Crystal & Symmetry & Case & Method & Calculated electronic band gap [eV] & observed \\
\hline
SrCaLa$_4$O$_8$ & Amm2, #38 & - & hybrid DFT (HSE06) & 4.08 & - \\
Hg$_3$Mg$_5$S$_7$Se & P3m1, #156 & +2% (0001) biaxial strain, out-of-plane dimension fixed & PBE0@PBE & 2.13 & - \\
Sn3V3C4Ge2 & Pmm2 & - & DFT (PBEsol) & 0.00 & - \\
LuI$_3$ & P6$_3$/m, #176 & - & HSE06+D3 & 3.34 & LuI3 (R-3): band gap = 4.2 eV \\